DFT results

Calculations on orthorhombic Ti3W2C4N (Pmma) with r2SCAN meta-GGA yield a formation energy from the elements of -0.9 eV per atom. With r2SCAN+rVV10, we obtain for hexagonal NaTa3N4 (P6_3/mmc) a formation energy from the elements of -1.1 eV per atom. Calculations on rhombohedral CsZr21Bi14N14 (R-3) with r2SCAN meta-GGA yield a formation energy from the elements of -1.2 eV per atom. With r2SCAN+rVV10, we obtain for rhombohedral Ti3NbCd2AlPbC2 (R-3m) a formation energy from the elements of -0.5 eV per atom. Calculations on hexagonal LiRh3Ga2 (P-6m2) with r2SCAN meta-GGA yield a formation energy from the elements of -0.4 eV per atom. Calculations on SbAsTe3 (P3c1) (no spin) with r2SCAN+rVV10 yield a formation energy from the elements of 0.0 eV per atom. Calculations on PbZnO2 (P-3m1) with r2SCAN meta-GGA yield a formation energy from the elements of -1.4 eV per atom. Calculations on monoclinic Li2ZnSnS4 (C2/m) with r2SCAN+rVV10 yield a formation energy from the elements of -0.9 eV per atom. Calculations on K2PbZnO4 (P2/c) with r2SCAN meta-GGA yield a formation energy from the elements of -1.4 eV per atom. With r2SCAN meta-GGA, we obtain for hexagonal La2O3 (lanthanum sesquioxide) (P6_3mc) (nonmagnetic calculation) a formation energy from the elements of -3.6 eV per atom. When La2O3 (P-3m1) is measured, the formation enthalpy is -430.5 kcal/mol (298 K). With r2SCAN+rVV10, we obtain for tetragonal Pb4Zr3TiO12 (PZT 75/25) (I4mm) a formation energy from the elements of -2.7 eV per atom. Calculations on orthorhombic V2P (divanadium phosphide) (Pnma) with r2SCAN meta-GGA yield a formation energy from the elements of -0.9 eV per atom.